Computed values

InGaZnO4 in the amorphous phase, O atom (of a hydroxyl; neighbours Ga at 1.92 Å (which has 5 O), Ga at 2.06 Å (5 O); H at 0.979 Å; 0.98 Å from the defect) at interstitial H (charge -1; as a hydroxyl; nearest metals Ga at 2.4 Å, Ga at 2.6 Å, Zn at 2.9 Å, In at 2.9 Å and Zn at 3.0 Å) by HSE06 on r2SCAN geometries (remark: such values missed their lab check; a learned potential made the glass; it may ionize in a larger cell; metals trap two of the electrons, and in HSE06 such forms are almost never as stable as charge +1; includes a lasting rearrangement of the glass) => quadrupole coupling C_Q of ¹⁷O 7.26 MHz, field-gradient asymmetry η 0.69